Crystal & Symmetry & Case & Theory & Remark & Result \\
\hline
cubic iridium & Fm-3m, cubic & (111) cleavage with Cu replacing Ir atoms at the fracture plane, 3.91 Cu per nm² or 1 per 4 primitive cells of the plane, neutral cell, cut between atomic planes 2.22 Å apart & r2SCAN+rVV10 on r2SCAN geometries & not checked against measurements & relaxed cleavage energy (sum over both faces) 5.75 J/m2 \\
2×2 Al adatom structure of clean AlN(000-1) & - & reaction C3H8(g) → CH(CH3)2* + H* (dissociative adsorption; CH(CH3)2 goes to the Al adatom and H to the N rest atom) at an adatom and the nearest rest atom (bare Al and bare N), 1.00 nm² cell & transition-state theory on r2SCAN+rVV10 & this method missed its lab check on barriers & log10(rate/s⁻¹) per free site from the gas at 1 Torr, 1100 °C 0.3; log10(rate/s⁻¹) per free site from the gas at 1 Torr, 1350 °C 0.6; log10(rate/s⁻¹) per free site from the gas at 1 Torr, 1600 °C 0.9; base-10 logarithm of the rate constant (s⁻¹) at 1100 °C, with the adsorbed state as the initial state 9.0; base-10 logarithm of the rate constant (s⁻¹) at 1350 °C, with the adsorbed state as the initial state 9.6; base-10 logarithm of the rate constant (s⁻¹) at 1600 °C, with the adsorbed state as the initial state 10.0 \\
cubic trinickel silicide & Pm-3m, cubic & P bound to the Si vacancy, P next to 12 Ni & PBEsol on rescaled r2SCAN geometries & not checked against measurements; the small cell strains the interstitial, raising its energy & binding energy of interstitial phosphorus to the vacancy excluding ZPE (positive for attraction) 6.29 eV; P–vacancy binding energy (relative to interstitial P, positive for attraction, with r2SCAN ZPE correction) 6.33 eV \\
alpha-gallium mononitride & - & complex formed by O replacing N and Li replacing Ga (O(N)–Li(Ga)), charge 0, spin 1/2, about Cs symmetry, nucleus: O with 3 Ga at 1.95 to 1.97 Å and 1 Li at 2.01 Å, part of the defect, 3.49 Å from the atom with the most spin & hybrid DFT (HSE06) & - & ¹⁷O HFC principal value Aii (lowest in magnitude) 0.67 MHz; ¹⁷O principal hyperfine coupling constant (middle by magnitude) 0.69 MHz; largest-magnitude principal value of the ¹⁷O hyperfine tensor -1.36 MHz; core-polarization contribution to the ¹⁷O isotropic hyperfine coupling constant 0.42 MHz \\
oxygen vacancy with incorporated fluorine near the interface between amorphous HfO2 and the amorphous Al2O3 beneath it & - & 5.5 Å into the amorphous HfO2 from interface 1 & HISS & one site in one model; includes a wider rearrangement of the stack; not checked against measurements & energy required to remove the F atom to a free neutral atom at fixed defect charge +1 7.26 eV; dissociation energy for release of a free F atom, EF = E_CBM of a-HfO2 5.73 eV \\
Si(100)-2×1 with the dangling bond of every dimer atom saturated by one Cl & - & etch step Cl2(g) → Cl (held as an anion, near the surface but with no covalent bond to it) + Cl (on the site's own Si and its neighbour Ge), with the surface's Si-Ge parted (the first reaction of Cl2 near the Si-Ge back bond of (*Ge)2(*GeCl)SiCl; Ge in place of three of the site's Si neighbours), 1.18 nm² cell & transition-state theory on rev-vdW-DF2//r2SCAN+rVV10 & r2SCAN+rVV10 missed its lab check on barriers; another bond may react more easily & log10(r/s⁻¹) for barrier crossing per vacant site from the gas at 1 Torr and 25 °C -2.7; log10(r/s⁻¹) for barrier crossing per vacant site from the gas at 1 Torr and 250 °C -0.5; log10(r/s⁻¹) for barrier crossing per vacant site from the gas at 1 Torr and 600 °C 0.8; log10 of the forward rate constant (s⁻¹) at 25 °C, starting from the adsorbed reactant 3.8; log10 of the forward rate constant (s⁻¹) at 250 °C, starting from the adsorbed reactant 7.2 \\
amorphous In-Ga-Zn oxide (In:Ga:Zn = 2:1:2) & - & Zn atom (neighbours O at 1.95, 2.04, 2.08, 2.15 and 2.32 Å; nearest metal In at 3.05 Å), defect-free, quenched sample 7 & r2SCAN ΔSCF & not checked against measurements; a learned potential made the glass & ΔEB(Zn 2p) with respect to the pristine-film Zn average -0.04 eV \\
hydroxyl-terminated α-Al2O3(0001), 15.3 bridging OH per nm² & - & reaction O-H* + SiH2Cl2 → O-SiH2Cl* + HCl (first ligand exchange), 1.37 nm² cell & r2SCAN+rVV10 & this method missed its lab check on barriers; the path ends above the lowest product, and the step's own rise may be far lower & overall energy barrier including desorption (largest rise from any state to a later one) 0.67 eV \\
Co & P63/mmc & P migration by the interstitial mechanism, ferromagnetic, at the highest saddle for diffusion within the (001) plane, P next to 6 Co, host Co displaced off the lattice sites & RPBE & - & nearest P–Co separation 1.97 angstrom; distance from P to the nearest ideal Co lattice site (vacant) 0.98 angstrom; jump length of P 1.35 angstrom \\
ferroelectric orthorhombic hafnium dioxide & - & complex formed by N replacing O and N replacing O (N(O)–N(O)), charge +3, spin 1/2, on the O site with 3 Hf at a mean 2.10 Å and the O site with 4 Hf at a mean 2.18 Å, about C1 symmetry, nucleus: O with 3 Hf at 2.02 to 2.10 Å, 2.87 Å from the atom with the most spin & hybrid DFT (HSE06) & the electron may be partly the host's own & isotropic ¹⁷O HFCC -6.58 MHz; ¹⁷O anisotropic hfi parameter (A∥ − a)/2 -2.47 MHz; Voronoi spin population of the atom 0.014 electrons; s-orbital spin population in the atom's PAW sphere 0.001 electrons; integrated p spin density inside the atomic PAW sphere 0.011 electrons \\
orthorhombic zirconium monosilicide & Cmcm, orthorhombic & complex formed by a Zr vacancy and O in an interstitial position (V(Zr)–O(i)) & r2SCAN + defect scattering theory & not checked against measurements & Δρ0,avg/c in the dilute limit 72.2 μΩ cm per at.%; a-axis residual resistivity per atomic percent in the dilute limit 87.8 μΩ cm per at.%; residual resistivity increase per at.% of defects along [010], dilute limit 74.8 μΩ cm per at.%; Δρ0,c per at.% in the dilute limit 54.1 μΩ cm per at.% \\
amorphous InGaZnO4 with a surface OH density of 6.9 nm⁻² & - & C atom (in C2H7OSn; bonded to 3 H and Sn; one of 2 alike) of the adsorbed product of the step O-SnMe3* + H2O → O-SnMe2(OH)* + CH4 (earlier: SnMe4 binds at O-H and loses Me as CH4), coverage 0.86 per nm² & HSE06 ΔSCF on r2SCAN+rVV10 geometries & not checked against measurements; one small patch, and a learned potential made the glass; the surface is metastable, as it has a lower form; the product may have lower forms & core-level C 1s binding-energy shift (relative to C bonded to 3 H and Sn in gaseous SnMe4) -0.08 eV \\
bare (110) surface of RuO2 & - & ordered monolayer of the phosphonic acid C12H27O3P (R-PO(OH)2 → RPO3H* + H*, R = dodecyl, H* on a surface anion), 2.55 molecules per nm², 1 per cell & optB88-vdW on rev-vdW-DF2 geometries & not checked against measurements; r2SCAN+rVV10's magnetism here may be an artefact; without spin, though the layer may be magnetic & grafting energy per molecule from the vapour onto the ungrafted surface (favourable when negative) -4.87 eV \\
amorphous Ga-Zn-O with Ga:Zn = 1:1 & - & Ga atom (with a share of the trapped electrons; neighbours O at 1.82, 1.90 and 2.00 Å; nearest metal Zn at 2.39 Å; 1.39 Å from the defect) at an O vacancy (charge 0; the missing O was bonded to 2 Ga and 1 Zn; nearest metals Ga at 1.4 Å, Zn at 1.8 Å, Ga at 2.0 Å, Zn at 3.1 Å and Zn at 3.2 Å) & r2SCAN ΔSCF & not checked against measurements; a learned potential made the glass & ΔEB(Ga 2p) with respect to the pristine-film Ga average -0.70 eV \\
α-quartz silicon(IV) oxide & - & B in an interstitial position (B(i)), net spin 1 μB at charge 0 and 0 μB at charge -1, in a metastable form at charge -1 & DD-r2SCAN & one charge is never the lowest (negative U) & mass-weighted structural difference ΔQ = (Σ mi ΔR_i²)^½ between charge states 0 and -1 7.35 amu^½ Å; maximum atomic displacement between charge states 0 and -1 0.80 angstrom \\
N adsorbed on clean NiAl(110), coverage 4.3 nm⁻² & - & 0.92 nm² cell & r2SCAN+rVV10 & a rebuilt layer, which a real surface needn't reach & ⟨q_Bader⟩ before modification, lifted surface Al bonded to 2 added N 2.00 e; mean Bader charge after the modification, lifted surface Al bonded to 2 N of the added atoms 2.03 e; mean d(Al–Ni) of intact back bonds before modification (lifted surface Al bearing 2 added N) 2.379 angstrom; average length of the remaining back bonds to Ni on the modified surface, for lifted surface Al binding 2 added N 2.473 angstrom \\
NbB2 & P6/mmm & F migration by the interstitial mechanism, in the fastest direction, within the (001) plane, under 1 bar each of HF and H2, as if the solution stayed dilute and no compound formed & RPBE + harmonic transition-state theory on rescaled r2SCAN geometries and vibrations & not checked against measurements; the real crystal is probably full of vacancies, unlike this ideal one & log10 permeability in atoms/(m·s) at 100 °C -75.4; log10 permeability in atoms/(m·s) at 400 °C -34.2; log10 permeability in atoms/(m·s) at 800 °C -14.9 \\
wurtzite GaN with 16.7% Zn and 16.7% Zr on the cation sublattice & - & (0001) film at +2% biaxial strain, one quasi-random Ga32Zn8Zr8N48 cell, lowest unconstrained path found for polarization reversal in 48 formula units & HSE06 on r2SCAN+rVV10 geometries & not checked against measurements & energy barrier for polarization reversal 77.1 meV per formula unit \\
Ge(110) with a full top-site H termination (one H per top Ge atom) after adsorbing 8.8 H per nm² & - & reaction 1/2 H2(g) → H(surface), 1.36 nm² cell & r2SCAN+rVV10 & this method missed its lab check on metals; a rebuilt layer, which a real surface needn't reach & ΔEr averaged over coverage from 0 to this value 0.20 eV \\
amorphous In-Ga-O with In:Ga = 3:1 & - & O atom (bonded to 2 In and 1 Ga; 2.25 Å from the defect) at an O vacancy holding one H (charge -1; as H on metal; the missing O was bonded to 3 In and 1 Ga; nearest metals In at 1.9 Å, In at 2.0 Å, Ga at 2.1 Å, In at 2.7 Å and Ga at 3.7 Å) & LAK on r2SCAN geometries & such values missed their lab check; a learned potential made the glass; it may ionize in a larger cell; metals trap two of the electrons, and in HSE06 such forms are almost never as stable as charge +1 & ¹⁷O quadrupole coupling constant (C_Q) 5.73 MHz \\
I abstraction from CH3CH2I* forming C2H5* and I* on Mo(110) functionalized with 2.3 acac per nm² & - & 1.75 nm² cell, acac: acetylacetonate & r2SCAN+rVV10//rev-vdW-DF2 & the same calculation in rev-vdW-DF2 missed its lab check on clean surfaces' barriers; the layer has a lower arrangement that the search missed & Ea from the adsorbed reactant 0.68 eV \\
β-Si3N4(0001) with NH2 at 6.0 × 10¹⁴ cm⁻² and NH at 6.0 × 10¹⁴ cm⁻² & - & reaction N-Ta(NH2)2(NMe2)2* + NH3 → N-Ta(NH2)3(NMe2)* + HNMe2 (co-reactant's ligand exchange; following N-H* + Ta(NMe2)5 → N-Ta(NMe2)4* + HNMe2 and then N-Ta(NMe2)4* + NH3 → N-Ta(NH2)(NMe2)3* + HNMe2 and then N-Ta(NH2)(NMe2)3* + NH3 → N-Ta(NH2)2(NMe2)2* + HNMe2; the grafted Ta is bonded to one NH of the surface), 1.50 nm² cell & r2SCAN+rVV10 & - & vibrational zero-point contribution to the energy barrier from the adsorbed state -0.10 eV; ZPE contribution to the barrier height measured from the separated reactants -0.03 eV; ZPE correction to the pre-reaction adsorption energy 0.07 eV; vibrational zero-point energy of the separated products relative to the separated reactants 0.10 eV \\
Ru substituting for Si at the (113) twin boundary in C54 TiSi2 & - & substituting for Si 1.2 Å from the boundary plane, one solute atom per 0.72 nm², with a the shortest axis and c the longest & DFT (r2SCAN) & not checked against measurements & impurity segregation energy with respect to a substitutional lattice site in bulk TiSi2 (negative if bound) -1.68 eV \\
one lead atom on an unsupported 1T-PtS2 monolayer with two sulfur vacancies, one on each side, at the closest possible distance & - & - & r2SCAN+rVV10 & this method missed its lab check; the empty opening is metastable & energy relative to an adatom on the pristine sheet at its deepest site -2.39 eV; transition-state energy of through-layer migration, adatom on the pristine layer as reference -0.38 eV \\